1. Gd2(CN2)NI (Cmmm, orthorhombic): DFT-r2SCAN CBM effective mass 0.85 m_0
2. intermetallic Zr2CoCuZn (P2_1/m, monoclinic): DFT-r2SCAN number of electrons in occupied 3d states per Zn atom 9.9, E_F-referenced center of mass of the occupied Zn 3d partial DOS -7.33 eV
3. TlSn2VBr8 (thallium tin vanadium bromide) (P-1, triclinic): r²SCAN+U+rVV10 mean atoms-in-molecules (AIM) basin volume for Tl 33.0 Å³, mean atoms-in-molecules (AIM) basin volume for Sn 25.7 Å³, mean atoms-in-molecules (AIM) basin volume for V 10.3 Å³, mean atoms-in-molecules (AIM) basin volume for Br 35.1 Å³
4. intermetallic Pt2Al (Pmma, orthorhombic): DFT-r2SCAN L* 83, CIELAB a* 1, CIELAB yellow-blue coordinate b* 4, C* 4
5. Ba2AgGeSi2 (Fmmm, orthorhombic): DFT-r2SCAN plasma frequency 1.04 eV, √⟨v_F²⟩ 2.61 ×10⁵ m/s, electrical resistivity times electron MFP 135 ×10⁻¹⁶ Ω m², plasma frequency along the direction where it is lowest 0.69 eV, maximum plasma frequency 1.42 eV, electrical resistivity times electron mean free path (ρ·λ) for transport along the best axis 82.5 ×10⁻¹⁶ Ω m²
6. MnTi6S12 (manganese titanium sulfide) (C2/m, monoclinic): DFT-r2SCAN density of states at the Fermi level 0.38 per eV per atom
7. intermetallic Pt5AuZn2 (Pbam, orthorhombic): DFT-r2SCAN average partial charge on platinum by Bader partitioning -0.28 e, average partial charge on gold by Bader partitioning -0.19 e, average partial charge on zinc by Bader partitioning 0.80 e
8. FrCrV2O7 (francium chromium vanadium oxide) (P2/c, monoclinic): r²SCAN+U Cr local moment 2.38 μ_B, V local moment 0.07 μ_B
9. Mn5Ti3O16 (manganese titanium oxide) (Cm, monoclinic): r²SCAN+U m*_DOS (electrons) 3.2 m_0, effective DOS N_c (T = 300 K) 1.5e+20 cm⁻³, gap to the next-higher conduction band in the same spin channel 0.17 eV, energy offset to the CBM of the other spin channel 0.06 eV, hole effective mass 10 m_0, density of states effective mass of holes 7.6 m_0
10. Ba2MgTe3 (barium magnesium telluride) (Pnma, orthorhombic): r²SCAN+rVV10 cell volume per atom 37.2 A^3/atom
11. Sr4P (strontium phosphide) (Fdd2, orthorhombic): r²SCAN+rVV10 nearest-neighbour Sr–P distance 2.98 Å
12. intermetallic La4ScGa5 (P4/mmm, tetragonal): DFT-r2SCAN spectral extent of optical hyperbolicity 0.00 eV, average imaginary part of the interband relative permittivity (800–2500 nm) 41
13. SmPdSb (samarium palladium antimonide) (P6_3/mmc, hexagonal): DFT-r2SCAN average partial charge on samarium by Bader partitioning 1.65 e, average partial charge on palladium by Bader partitioning -0.88 e, average partial charge on antimony by Bader partitioning -0.77 e
14. C19H13CoNO5 (C2/c, monoclinic): r²SCAN+rVV10 shifted to the HSE06 gap threshold energy for direct absorption of 1 per micrometer 2.98 eV, calculated onset energy in excess of the band gap E_g 0.13 eV, threshold energy for direct absorption of 10 per micrometer 3.68 eV, direct-transition absorption coefficient α(589 nm) 0.00 per μm, ideal solar conversion efficiency of a 0.5 micron thick PV cell without phonon-assisted absorption 3.8 %
15. intermetallic Nb2V3Fe (P6_3/mmc, hexagonal): DFT-r2SCAN average partial charge on niobium by Bader partitioning 0.53 e, average partial charge on vanadium by Bader partitioning 0.08 e, average partial charge on iron by Bader partitioning -1.31 e
16. intermetallic Pt6AuGa (P4/mmm, tetragonal): DFT-r2SCAN unscreened Drude plasma frequency ħω_p 5.69 eV, lowest bare plasma energy over all polarisations 5.43 eV, −ε_1/ε_2 at 633 nm 0.39, fraction of incident sunlight absorbed by an opaque specimen 30 %, visible transmittance T_vis at a film thickness of 10 nm 20 %, spectral extent of optical hyperbolicity 0.00 eV
17. SmTb(PO4)2 (I-4m2): r²SCAN shifted to the HSE06 gap (remark: 4f levels left out) threshold energy for direct absorption of 1 per micrometer 7.87 eV, calculated onset energy in excess of the band gap E_g 0.15 eV, threshold energy for direct absorption of 10 per micrometer 8.11 eV, direct-transition absorption coefficient α(589 nm) 0.00 per μm, ideal solar conversion efficiency of a 0.5 micron thick PV cell without phonon-assisted absorption 0.0 %
18. CuSO4·5H2O (P-1, triclinic): DFT-HSE06 calculated lowest direct bandgap 4.58 eV
19. C28H20Br2HgN8O2 (P-1): DFT-HSE06 calculated bandgap 2.50 eV
20. LiSiBO4 (I-4, tetragonal): DFT-r2SCAN C16 -3.6 GPa
21. GdYO2Se (P3m1, trigonal): DFT-r2SCAN formation enthalpy -3.38 eV atom⁻¹
22. C12H17N3O2 (P-1, triclinic): r²SCAN+rVV10 hole eff. mass (5° from [1−1−1]) 7.7 m_0, hole eff. mass (14° from [111]) 18 m_0
23. intermetallic V2W2Mo3 (C2/m, monoclinic): DFT-r2SCAN number of electrons in occupied 3d states per V atom 3.9, E_F-referenced center of mass of the occupied V 3d partial DOS -1.72 eV, number of electrons in occupied 5d states per W atom 4.9, E_F-referenced center of mass of the occupied W 5d partial DOS -2.59 eV, number of electrons in occupied 4d states per Mo atom 5.2, E_F-referenced center of mass of the occupied Mo 4d partial DOS -2.72 eV
24. MgInAlSe4 (I-4): r²SCAN+rVV10 CBM effective mass 0.25 m_0
25. EuSc2Se4 (europium scandium selenide) (Pnma, orthorhombic): DFT-r2SCAN cell volume per atom 24.3 A^3/atom
26. intermetallic LaSn3 (P6_3/mmc, hexagonal): DFT-r2SCAN unscreened Drude plasma frequency ħω_p 5.42 eV, lowest bare plasma energy over all polarisations 4.23 eV, lowest volume plasmon energy E_p 12.79 eV, −ε_1/ε_2 at 633 nm 0.48, fraction of incident sunlight absorbed by an opaque specimen 31 %, visible transmittance T_vis at a film thickness of 10 nm 19 %
27. intermetallic Mg2PtAu6 (C2/m, monoclinic): DFT-r2SCAN rigidity modulus 35.2 GPa, Young's modulus E 97.2 GPa, Poisson's ratio ν 0.38, ρ 15.5 g/cc, bulk modulus B 137 GPa, A^U 0.80
28. Mg3In2S6 (magnesium indium sulfide) (P3m1, trigonal): r²SCAN+rVV10 hole eff. mass (ab plane) 2.1 m_0, hole effective mass along [001] 18 m_0
29. intermetallic Sc4PtZn3 (P4/mmm, tetragonal): DFT-r2SCAN calculated bandgap 0.00 eV
30. AgSn3Te4 (silver tin telluride) (I4/mmm, tetragonal): r²SCAN+rVV10 cell volume per atom 29.4 A^3/atom
31. intermetallic MnCoNiIn (F-43m, cubic): DFT-r2SCAN (remark: metallic, and in good metals electrons carry most of the heat) Pugh's ductility index (B/G) 1.93, compressional wave velocity 5.27 km s⁻¹, speed of sound (transverse waves) 2.91 km s⁻¹, average sound speed v_avg 3.25 km s⁻¹, T_Debye 405 K, minimum lattice thermal conductivity 1.1 W/m-K
32. intermetallic ScIn (P4/mmm, tetragonal): DFT-r2SCAN net magnetization 0.00 Bohr magnetons per atom